intermetallic SrLa2 (110) surface [#139], 13.2 Å film; r2SCAN; surface energy 0.60 J/m2